Computed values

Q: What does r²SCAN+rVV10 give for BuPO3H2 adsorbed on TiN(111), with a full layer of O in the places of the next N (associative (non-dissociative) adsorption at 0.68 nm⁻²) (remark: an idealized termination; at best metastable, as a reacted form is lower in r2SCAN+rVV10; a bond of the surface opens)?
A: The shortest O(adsorbate)-Ti(surface) bond length is 1.91 Å, the shortest hydrogen-to-acceptor distance, O-H···O, with the H from the adsorbate is 1.44 Å, the largest adsorption-induced change in O-H bond length is 0.090 Å, the largest adsorption-induced change in P-O bond length is 0.073 Å and the largest adsorption-induced change in P-C bond length is -0.013 Å.